formula; space group; method; remark; energy of mixing from LaPdZnGa2 and LaPdHgGa2 in the I-4m2 structure [meV/atom]
La2Pd2ZnHgGa4; No. 21; HISS+SOC; doubtful: the cell and its end members may not have kept one structure; -3.109